Simulation summary

Au2InBi in P4/mmm by hybrid DFT (HSE06) → lowest zone-center optical phonon frequency (negative if imaginary) 21.89 cm^-1
KNiGaF6 in P312 by hybrid DFT (HSE06) → computed VBM–CBM gap 6.60 eV
Fe2CoPt3 in Cmmm, under 10 GPa pressure by vdW-DF2 → density of states within about 0.4 eV of the Fermi energy 0.986 states/eV per atom, electron spin polarization in an energy window around EF -34.06 %, max. atomic spin moment ms 2.822 Bohr magnetons
Hf2Zr2CN3 in P3m1, under 1.5 GPa pressure by DFT (r2SCAN) → change in cell volume -0.573 %
Mn5Ir in P4/mmm by PBEsol+SOC (remark: doubtful) → magnetic moment 0.24 Bohr magnetons per atom
CsCrTe2 in R3m, -0.5% biaxial strain in the (0001) plane by hybrid DFT (HSE06) → computed VBM–CBM gap 1.01 eV
NaLiSc2S4 in P3m1, under 16 GPa pressure by DFT-PBEsol → V/N 15.5 Å3/atom
LiNbFeSn in F-43m, -0.5% biaxial strain in the (001) plane by hybrid DFT (HSE06) → ρ 8.184 g/cc, average nearest-neighbor distance 2.625 Å, minimum first-shell distance around Nb 2.625 Å, distance from niobium to the furthest atom in its first coordination sphere 2.625 Å, out-of-plane strain normal to (001) 0.385 %